compound, space group, case, functional, remark, result
VPt4Pd2, C2/m, "(001) surface, 12.2 Å film", SevenNet-0 (machine-learned potential), -, E_surf 1.53 J/m^2
Ga5P2Sb3, Imm2, "(100) surface, 8.3 Å film", HSEsol, doubtful: it includes the strain energy of another functional's geometry, E_surf 0.64 J/m^2
In2TiO5, Cmcm, "neutral Ti interstitial, 32-atom cell, from the pure elements", TM, doubtful: it includes the strain energy of another functional's geometry, E_form -0.22 eV
Zr3Pd2Al, P4/mmm, "Ta atom occupying a Zr lattice site (next to 4 Al, 4 Pd and 4 Zr), 1 in 12", PBEsol, -, energy of substitution 0.76 eV
In4AlAs3Sb2, P1, "Hf atom occupying an In lattice site (site 2 of 4), 1 in 12", HSEsol, -, theoretical width of the largest electronic gap close to EF 0.579 eV; theoretical electronic gap between occupied and empty levels 0.000 eV
Ru2Co(0001) surface, P-3m1, 18.9 Å film, PBEsol, -, average nearest-neighbor distance 2.529 Å; film thickness t from the outermost nuclear positions 16.56 Å; smallest interatomic separation 2.485 Å
CrNiP(0 0 1) surface, Pnma, 6.7 Å film, r²SCAN, not the ground state; doubtful, vacuum work function 4.20 eV
Sr2AgGa3Ge4, C222, "Zn substituting for Ge (site 1 of 3), 1 in 12", r²SCAN+D3(BJ), -, electronic density of states near the Fermi level (within about 0.4 eV) 0.268 states/eV per atom
AgTeF6(1 1 0) surface, Fm-3m, 9.1 Å film, HSE06, doubtful, vacuum work function 6.68 eV
Sc4RhPt2Pd, R-3m, "Ni atom occupying a Pt lattice site, 1 in 8", r²SCAN, -, cell parameter a 4.609 Å; unit-cell edge length c 22.59 Å; mean distance between the dopant and its 8 nearest neighbours 2.791 Å; volume change per atom -0.660 %
MnFe2Ni3(1 1 0) surface, Amm2, 3.7 Å film, BLYP, -, magnetization M 1.90 μB per atom
LaZr8(0 0 1) surface, I4/mmm, 9.0 Å film, PBEsol, doubtful, electronic density of states near the Fermi level (within about 0.2 eV) 1.741 states/eV per atom
W2OF8, C2/m, "Ta atom occupying a W lattice site, 1 in 6", HSE06, doubtful: it includes the strain energy of another functional's geometry, energy of substitution -3.68 eV
Ti2NbMo3N6, R3, "W atom occupying a Ti lattice site (site 1 of 2), 1 in 8", r²SCAN+SOC, -, electronic density of states near the Fermi level (within about 0.4 eV) 0.356 states/eV per atom
TaNi2Al(1 1 0) surface, Fm-3m, 12.6 Å film, r²SCAN+rVV10, -, vacuum work function 4.56 eV
Ti4Nb3Pt2, P-3m1, -, r²SCAN, -, cell parameter a 4.450 Å; unit-cell edge length c 8.497 Å; mass density 9.804 g/cm³; average nearest-neighbor distance 2.718 Å; smallest interatomic separation 2.716 Å
Pd2AsSe(0 0 1) surface, P21/c, 5.7 Å film, r²SCAN+rVV10, -, vacuum work function 5.07 eV
Ta2Pt(1 0 1) surface, I4/mmm, 13.7 Å film, WC, doubtful: it includes the strain energy of another functional's geometry, E_surf 2.76 J/m^2
Zr3GaO(1 0 0) surface, Cmcm, 6.9 Å film, SevenNet-0 (machine-learned potential), -, E_surf 1.33 J/m^2
Mg3Ga13, Amm2, "neutral Ga monovacancy (site 1 of 7), 32-atom cell, Mg-rich", HSE06, doubtful: it includes the strain energy of another functional's geometry, E_form 0.25 eV
Ba2SrCl6, P-62m, "Se atom occupying a Cl lattice site (12-fold site), 1 in 36", HSE06, -, energy of substitution 3.35 eV
ZrTi3N4, I4/mmm, "B atom occupying a N lattice site (next to 4 Ti and 2 Zr), 1 in 16", r²SCAN, -, energy of substitution 2.64 eV
SrPt3Si2, P63/mmc, "neutral interstitial O, 36-atom cell, from the pure elements", r²SCAN, -, E_form -3.39 eV
PtZn3, I4/mmm, "(100) surface, 9.5 Å film", r²SCAN, -, vacuum work function 4.54 eV